{"compound": "Cd2 Cu1 Ga1 Te4", "space_group": "I-4", "system": "temperature: 300", "method": "r²SCAN+rVV10", "largest principal value of the r2SCAN BTE lattice thermal conductivity tensor at 300 K [W/m-K]": 4.78, "Tr(κL)/3 of the isotopically pure material at 300 K (BTE, r2SCAN functional) [W/m-K]": 4.65, "relative weight of four-phonon processes in the scattering of heat-conducting phonons at 300 K (r2SCAN Boltzmann transport) [%]": 20.1, "mean free path above which phonons carry half of the heat at 300 K (Boltzmann transport, r²SCAN) [nm]": 156.8, "r2SCAN-BTE κl ∥ a at 300 K [W/m-K]": 4.78, "κph(300 K) parallel to b from the Peierls–Boltzmann equation at the r²SCAN level [W/m-K]": 4.78}
{"compound": "titanium orthosilicate", "space_group": "Cmmm", "method": "r2SCAN meta-GGA", "largest principal value of the r2SCAN BTE lattice thermal conductivity tensor at 300 K [W/m-K]": 34.88}
{"compound": "chalcopyrite silver aluminum diselenide", "space_group": "I-42d", "method": "r2SCAN meta-GGA", "largest principal value of the r2SCAN BTE lattice thermal conductivity tensor at 300 K [W/m-K]": 0.90}
{"compound": "CsLuCdTe3", "space_group": "Cmcm", "method": "r2SCAN meta-GGA", "largest principal value of the r2SCAN BTE lattice thermal conductivity tensor at 300 K [W/m-K]": 1.32, "κL(isotopically pure)/κL(natural) − 1 (r2SCAN, 300 K) [%]": 0.57}